Computed values

At the PBE level, Mg2GdCa2 (No. 139) shows a ΔH_f of -0.07 eV/atom. At the r2SCAN level, NiHgRb2F6 (No. 225) shows a ΔH_f of -2.40 eV/atom. At the r2SCAN+U level, CoSnWO6 (P42nm) shows a ΔH_f of -1.90 eV/atom. According to r2SCAN+rVV10, RbCuS (P63/mmc) has a ΔH_f of -0.81 eV/atom.